DFT results

LaMoSbO₆ [P-1, triclinic] was studied in r2SCAN, where its heat of formation equals -2.47 eV atom⁻¹. Within r2SCAN, WNi₆Sn [P2₁/m, monoclinic] is found to have a magnetization M of 0.00 μ_B/atom. Pd₂Cd₃ [C2/m, monoclinic] was studied in r2SCAN+rVV10, where its crystal density equals 10.54 g/cc, its energy above the lowest-energy combination of other phases equals 86 meV per atom, its cohesive energy (E_coh) equals 2.88 eV atom⁻¹ and its electronic DOS g(E_F) equals 0.35 per eV per atom. Within band alignment in G0W0 (on r2SCAN's bands), a (001)-oriented SnMoO₄F₂ surface [P-1, triclinic] is found to have an E_vac − E_VBM at the G0W0 level of 11.16 eV and an EA (G0W0, most stable surface) of 5.33 eV. Within derived from HSE06, and from the study of a defect (r2SCAN, against HSE06's band edges, with one trapped carrier's self-interaction removed), F_O in K₂PbO₂ [P-1, triclinic] is found to have an ionized donor formation energy with the Fermi level at the conduction band minimum of 2.05 eV. Within HSE06, CuTcO₄ [Cmcm, orthorhombic] is found to have a calculated E_g^dir of 1.12 eV. a (0001)-oriented Sr₆Cd₂As₂S₅ surface [R-3m, rhombohedral] was studied in r2SCAN, where its surface formation energy equals 0.52 J m⁻². AcRhO3 [Pnma] was studied in r2SCAN, where its magnetization M equals 0.00 μ_B/atom. Li₂GeSe₃ [Cmc2₁, orthorhombic] (start: r²SCAN) was studied in G0W0 from r2SCAN, where its min. E_g^dir (G0W0, r2SCAN start) equals 3.36 eV and its minimum direct gap minus fundamental gap from G0W0 on top of r2SCAN equals 0.22 eV. Within RPBE, a (001)-oriented Pd₂RhTe₃ surface [Pnma, orthorhombic] (slab: large) is found to have a hydrogen adsorption energy calculated with the RPBE functional of -0.08 eV, a sulfur adsorption energy calculated with the RPBE functional of 0.13 eV and a hydrogen adsorption energy minus sulfur adsorption energy calculated with the RPBE functional of -0.21 eV. BaSrBiInSeS₄ [Cmc2₁, orthorhombic] was studied in r2SCAN+rVV10, where its bulk modulus equals 47 GPa. Within r2SCAN, a (310)-oriented MoBe₁₂ surface [I4/mmm, tetragonal] is found to have a surface formation energy of 2.54 J m⁻². Within r2SCAN, NiPd₄Pt₈Al [R-3m, rhombohedral] is found to have a magnetization M of 0.00 μ_B/atom. Within r2SCAN, the (011) surface of CaCeHfPN5 [Fmmm] is found to have a surface formation energy of 1.22 J m⁻². Within r2SCAN, NaCl-type PaC is found to have a bulk modulus of 180 GPa. Within PBEsol, a (40-1)-oriented LaNi₂In₂ surface [C2/m, monoclinic] (treated as non-magnetic) is found to have a work function φ of 3.81 eV. Ca12HgO13 [I4/m] was studied in r2SCAN, where its modulus of rigidity equals 74 GPa and its Young modulus equals 183 GPa. Within r2SCAN, the (001) surface of SiB2S [I-42d] (remark: may be polar) is found to have a surface formation energy of 1.52 J m⁻². Within r2SCAN+rVV10, (N₂Se₂S)(CF₃SO₃) [P2₁/c, monoclinic] is found to have a bulk modulus of 19 GPa. K₃BiO₃ [P2₁3, cubic] was studied in HSE06, where its calculated E_g^dir equals 4.48 eV. La₆GeTe₇ [P2₁, monoclinic] was studied in r2SCAN+rVV10, where its bulk modulus equals 56 GPa. Within r2SCAN, Hf₂NbN₃ [Cmcm, orthorhombic] is found to have a heat of formation of -1.69 eV atom⁻¹. Within r2SCANh, Ga₁₉BiAs₂₀ [I-4, tetragonal] is found to have a calculated E_gap of 0.78 eV. Within r2SCAN+rVV10, LiMg3InO5 [Cm] is found to have a modulus of rigidity of 109 GPa and a Young modulus of 264 GPa.